Computed values

GaCl3/wz-ZnO(10-10), hydroxylated (terminal OH: 3.0 nm⁻², bridging OH: 3.0 nm⁻², H2O: 3.0 nm⁻²), intact molecule, surface coverage 0.75 nm^-2 by r2SCAN+rVV10 (remark: a bond of the surface opens) => shortest Ga(adsorbate)-O(surface) bond length 1.87 angstrom, shortest O-H···Cl hydrogen bond length, from surface H to acceptor Cl 2.48 angstrom, maximum adsorption-induced Ga–Cl bond length change 0.100 angstrom
GaMe2(OiPr) adsorbed on α-cristobalite SiO2(101) with 4.9 single silanols per nm², coverage 0.61 per nm², intact by r2SCAN+rVV10 => shortest Ga(adsorbate)-O(surface) bond length 2.14 angstrom, shortest hydrogen bond donated by surface O-H groups, H···O distance 1.63 angstrom, maximum adsorption-induced Ga–O bond length change 0.120 angstrom, maximum adsorption-induced C–O bond length change 0.031 angstrom
adsorbed Ga2Cl6 on hydroxylated alpha-Al2O3(0001), 15.3 bridging OH/nm², intact molecule, surface coverage 0.73 nm^-2 by r2SCAN+rVV10 (remark: partly dissociated, with a bond stretched by over 18%; at best metastable, as a reacted form is lower in r2SCAN+rVV10) => shortest Ga(adsorbate)-O(surface) bond length 2.00 angstrom, shortest O-H···Cl hydrogen bond length, from surface H to acceptor Cl 2.17 angstrom, maximum adsorption-induced Ga–Cl bond length change 3.251 angstrom
GaEt3 adsorbed on Ru(0001), with a quarter layer of O in hcp hollows (2×2), intact molecule, surface coverage 0.99 nm^-2 by vdW-DF2 (remark: at best metastable, as a reacted form is lower in r2SCAN+rVV10) => shortest Ga(adsorbate)-O(surface) bond length 2.24 angstrom
GaMe3 adsorbed on hydroxylated rutile SnO2(110), with 4.7 terminal OH and 4.7 bridging OH per nm², intact molecule, surface coverage 0.78 nm^-2 by r2SCAN+rVV10 => shortest Ga(adsorbate)-O(surface) bond length 2.15 angstrom, maximum adsorption-induced Ga–C bond length change 0.031 angstrom